1. Sc4GeO8 in #12: r2SCAN meta-GGA static dielectric constant ε_0 14.9